First-principles data

Neutral antisite Nb on the Rh sublattice in RhFeNb6 in Pm-3 (supercell of 32 atoms) was studied in PBEsol, where its density of states within about 0.4 eV of the Fermi energy equals 0.902 states/eV per atom.